Formula  Symmetry  Case  Functional  Lattice constant a [Å]  Lattice constant b [Å]  Lattice constant c [Å]  Mean distance from the doped site to its 6 nearest neighbours [Å]  Change in volume per atom [%]
ordered Sc0.4In0.4Ga0.2N  Immm, #71  point defect Ti_Sc, sublattice concentration 1/6  DFT-r2SCAN  3.165  4.546  15.91  2.193  -0.749